Computed values

Calculations on the gas-phase dissociative ionization e⁻ + CH2NMe2 → CH3N(CH)CH3⁺ + H + 2 e⁻ (parent molecule: dimethylaminomethyl radical) with r2SCAN-D4//ωB97X-D3(BJ) (remark: not checked against measurements) yield a thermochemical threshold energy at 0 K of 10.42 eV. Calculations on the gas-phase dissociative ionization e⁻ + La(OMe)2 → La(OMe) + OCH3⁺ (rearranged) + 2 e⁻ with B2GP-PLYP-D3(BJ)//ωB97X-D3(BJ) (remark: not checked against measurements) yield a thermochemical threshold energy at 0 K of 11.82 eV. With ωB97M-V//ωB97X-D3(BJ), we obtain for the gas-phase dissociative electron attachment e⁻ + SiMe2(NMe2) → SiMe(NMe2) + CH3⁻ (remark: not checked against measurements) a thermochemical threshold energy at 0 K of 1.89 eV. Calculations on the gas-phase dissociative ionization e⁻ + SnH2(tBu) → SnH(tBu)⁺ + H + 2 e⁻ with B2GP-PLYP-D3(BJ)//ωB97X-D3(BJ) (remark: not checked against measurements) yield a thermochemical threshold energy at 0 K of 9.32 eV. Calculations on the gas-phase dissociative electron attachment e⁻ + SnMe3F → SnMe3 + F⁻ with r2SCAN-D4//ωB97X-D3(BJ) (remark: not checked against measurements) yield a thermochemical threshold energy at 0 K of 2.00 eV. With r2SCAN-D4//ωB97X-D3(BJ), we obtain for the gas-phase dissociative ionization e⁻ + TiCl4(SMe2) → TiCl4⁺ + Me2S + 2 e⁻ (remark: not checked against measurements) a thermochemical threshold energy at 0 K of 11.63 eV. Calculations on the gas-phase dissociative ionization e⁻ + 1,3-C4H6 → CH2CHCHCH + H⁺ + 2 e⁻ (parent molecule: 1,3-butadiene) with PBE0-D3(BJ)//ωB97X-D3(BJ) yield a thermochemical threshold energy at 0 K of 18.25 eV. With CCSD(T)//ωB97X-D3(BJ), we obtain for the CHF2O⁻ + CF3⁺ ion-pair channel of gas-phase CF3OCHF2 under electron impact (parent molecule: difluoromethyl trifluoromethyl ether) (remark: not checked against measurements) a thermochemical threshold energy at 0 K of 9.81 eV. With r2SCAN-D4//ωB97X-D3(BJ), we obtain for the gas-phase dissociative ionization e⁻ + SiMe(OEt)2 → SiMe(OEt) + OEt⁺ (rearranged) + 2 e⁻ (remark: not checked against measurements) a thermochemical threshold energy at 0 K of 9.82 eV. Calculations on the gas-phase ion-pair formation e⁻ + PO(OMe)2 → PO(OMe)⁻ + OCH3⁺ (rearranged) + e⁻ with B2GP-PLYP-D3(BJ)//ωB97X-D3(BJ) (remark: not checked against measurements) yield a thermochemical threshold energy at 0 K of 8.81 eV. With ωB97M-V//ωB97X-D3(BJ), we obtain for the CoF(CO)⁻ + CO⁺ ion-pair channel of gas-phase CoF(CO)2 under electron impact (remark: not checked against measurements; unsure, as CCSD(T) disagrees; spin-contaminated) a thermochemical threshold energy at 0 K of 13.55 eV. Calculations on the gas-phase ion-pair formation e⁻ + C5Me5H → C9H13⁺ (SMILES CC1=C(C)C(C)=C(C)[CH]1) + CH3⁻ + e⁻ (parent molecule: pentamethylcyclopentadiene) with ωB97M-V//ωB97X-D3(BJ) (remark: not checked against measurements; a ground state's spin is unsure) yield a thermochemical threshold energy at 0 K of 9.96 eV.